Zr2SSeTe2 (P3m1, no. 156), -2% isotropic strain within the (0001) plane by r2SCAN+rVV10 (remark: without LO-TO splitting) -> highest zone-center phonon 304 cm⁻¹